Simulation summary

1. Al3 As5 Ga3 P1 in Cm, no. 8: SevenNet-l3i5 (machine-learned potential) aggregate compressional wave velocity V_P 5.076 km/s, polycrystalline shear wave velocity 2.757 km/s, Debye temperature (elastic) 321.3 K
2. Al4 As3 P1 in P-43m, no. 215: PBE electron effective mass 0.31 m_0